Calculated properties

RPBE run on Zr diffusion along the coincidence interface of Ir(111) with O-terminated α-quartz SiO2(0001), matched at 13:4 surface cells, rotated by 13.9°, SiO2 strained by -0.4% and -0.4% (remark: the same calculation in r2SCAN missed its lab check; an idealized interface; metastable, as the host can rebuild around the defect; the defect probably lies lower away from the interface) finished: energy of the segregated solute minus that at its most stable site in bulk Ir = -3.39 eV
rev-vdW-DF2 run on α-cristobalite SiO2(101) surface with 4.9 single silanol groups per nm², band of the Si-O stretch of OH bonded to Si (mixed with the motion of the slab's own bonds; bend of OH bonded to Si; the higher in wavenumber of 2 such; 3 modes per cell) at the reacting site after the step La-O-H* + HfCl4 → La-O-HfCl3* + HCl (earlier: LaCp3 binds at O-H and loses Cp as CpH, then H2O replaces the grafted group's Cp with OH, releasing CpH (twice)), 1.6 nm² cell (remark: not checked against measurements; the product may have lower forms) finished: surface-normal component of the infrared intensity per cell = 71 km/mol